Computed values

hexagonal rhenium (Re) (space group P6_3/mmc, No. 194), Li diffusion by exchange with a vacancy, replacing rhenium, with a rhenium-site vacancy as its partner
functional: r2SCAN
remark: this method missed its lab check on differences between solutes
activation energy of diffusion with equilibrium vacancies: 4.78 eV
extrinsic diffusion activation energy (fixed vacancy concentration): 1.53 eV